Calculated properties

The 11 non-hydroxyl O atoms (those within 4 Å of the defect) at interstitial H (charge +1; as a hydroxyl; nearest metals Zn at 2.4 Å, In at 2.5 Å, In at 2.7 Å, In at 2.7 Å and Zn at 3.6 Å) in a-InGaZnO₄ at a low density of 5.24 g/cm³ was studied in r2SCAN (remark: not checked against measurements; a learned potential made the glass; without the cell's charged background, about 0.2 eV higher per unit of positive charge), where its mean O 1s binding energy shift in the initial-state approximation, relative to the same atoms without the defect equals 0.22 eV.